DFT results

According to r²SCAN+U+rVV10 shifted to the HSE06 gap, orthorhombic Rb2LiMnBr5 [Cmc2_1] has a long-wavelength limit of the optical refractive index n_∞ of 1.74, a high-frequency dielectric constant of 3.03, a real part of the complex refractive index at 589 nm of 1.77, a long-wavelength Δn of 0.022, a birefringence at a wavelength of 589 nm of 0.024 and a ν_d of 34.
According to r²SCAN shifted to the HSE06 gap, AmTa2O7 [C2/m] has a long-wavelength limit of the optical refractive index n_∞ of 2.33, a high-frequency dielectric constant of 5.45, a real part of the complex refractive index at 589 nm of 2.68, a long-wavelength Δn of 0.303, a birefringence at a wavelength of 589 nm of 0.534 and an E_onset (direct absorption, α = 1/μm) of 1.99 eV.
According to r²SCAN shifted to the HSE06 gap, rhombohedral Sn5O(PO4)6 [R-3] has a long-wavelength limit of the optical refractive index n_∞ of 1.59, a high-frequency dielectric constant of 2.54, a real part of the complex refractive index at 589 nm of 1.61, a long-wavelength Δn of 0.000, a birefringence at a wavelength of 589 nm of 0.001 and a ν_d of 53.
At the r²SCAN+rVV10 shifted to the HSE06 gap level, HfRuI6 [P-31m] shows a long-wavelength limit of the optical refractive index n_∞ of 2.40, a high-frequency dielectric constant of 5.75, a real part of the complex refractive index at 589 nm of 2.59, a long-wavelength Δn of 0.259, a birefringence at a wavelength of 589 nm of 0.373 and an E_onset (direct absorption, α = 1/μm) of 2.73 eV.
According to r²SCAN+rVV10 shifted to the HSE06 gap, triclinic Er7C2NI12 [P-1] has a long-wavelength limit of the optical refractive index n_∞ of 2.27, a high-frequency dielectric constant of 5.17, a real part of the complex refractive index at 589 nm of 2.43, a long-wavelength Δn of 0.069, a birefringence at a wavelength of 589 nm of 0.111 and an E_onset (direct absorption, α = 1/μm) of 3.00 eV.
At the r²SCAN+rVV10 shifted to the HSE06 gap level, Ag2IF·H2O [P21] shows a long-wavelength limit of the optical refractive index n_∞ of 2.11, a high-frequency dielectric constant of 4.46, a real part of the complex refractive index at 589 nm of 2.25, a long-wavelength Δn of 0.252, a birefringence at a wavelength of 589 nm of 0.378 and an E_onset (direct absorption, α = 1/μm) of 2.32 eV.
According to r²SCAN+U shifted to the HSE06 gap, monoclinic MgMnGe2O6 [C2/c] has a long-wavelength limit of the optical refractive index n_∞ of 1.81, a high-frequency dielectric constant of 3.27, a real part of the complex refractive index at 589 nm of 1.84, a long-wavelength Δn of 0.026, a birefringence at a wavelength of 589 nm of 0.027 and a ν_d of 38.
At the r²SCAN shifted to the HSE06 gap level, NaAg(CO3)2 [R-3] shows a long-wavelength limit of the optical refractive index n_∞ of 2.78, a high-frequency dielectric constant of 7.75, a real part of the complex refractive index at 589 nm of 1.88, a long-wavelength Δn of 1.014, a birefringence at a wavelength of 589 nm of 1.021 and an E_onset (direct absorption, α = 1/μm) of 1.34 eV.